Calculated properties

HSE gives Hf-site Lu (LuHf) in monoclinic HfO2 (No. 14) (charge +1, spin 1, about C1 symmetry, nucleus: O with 3 Hf at 2.05 to 2.17 Å, 3.86 Å from the atom with the most spin) (remark: a lower, rearranged state exists) an isotropic ¹⁷O hyperfine coupling a of -9.36 MHz, an axial ¹⁷O hyperfine coupling b (A∥ = a + 2b) of -10.8 MHz, a quadrupole coupling eQVzz/h of ¹⁷O of -2.16 MHz, a field-gradient asymmetry η of 0.50, a net spin on the atom (in its Voronoi cell) of 0.127 electrons and a net s spin on the atom (in its PAW sphere) of 0.003 electrons. PBEsol on HSE06 geometries gives a Ge–Ge defect pair (GeZr–GeZr) in monoclinic ZrO2 (No. 14) (charge +1, spin 1/2, about Ci symmetry, nucleus: O with 3 Zr at 2.09 to 2.19 Å, 2.5 Å from the atom with the most spin, mean of 2 alike) an isotropic ¹⁷O hyperfine coupling a of -5.78 MHz, an axial ¹⁷O hyperfine coupling b (A∥ = a + 2b) of -3.87 MHz, a quadrupole coupling eQVzz/h of ¹⁷O of -1.28 MHz and a net spin on the atom (in its Voronoi cell) of 0.023 electrons. HSE gives Cl on O's site next to N on O's site in α-Al2O3 (R-3c) (charge +1, spin 1/2, about C1 symmetry, nucleus: O with 4 Al at 1.86 to 1.98 Å, 2.71 Å from the atom with the most spin) an isotropic ¹⁷O hyperfine coupling a of -3.21 MHz, an axial ¹⁷O hyperfine coupling b (A∥ = a + 2b) of -2.80 MHz, a quadrupole coupling eQVzz/h of ¹⁷O of 2.36 MHz, a field-gradient asymmetry η of 0.48, a net spin on the atom (in its Voronoi cell) of 0.014 electrons and a net p spin on the atom (in its PAW sphere) of 0.012 electrons. PBEsol on HSE06 geometries gives Ga-site Au (AuGa) in β-Ga2O3 (charge -1, spin 1/2, on the Ga site with 6 O at a mean 2.00 Å, about C1 symmetry, nucleus: O with 2 Ga at 1.81 to 1.91 Å and 1 Au at 2.15 Å, 2.15 Å from the atom with the most spin) an isotropic ¹⁷O hyperfine coupling a of -62.6 MHz, an axial ¹⁷O hyperfine coupling b (A∥ = a + 2b) of -21.0 MHz, a quadrupole coupling eQVzz/h of ¹⁷O of 5.36 MHz and a net spin on the atom (in its Voronoi cell) of 0.133 electrons.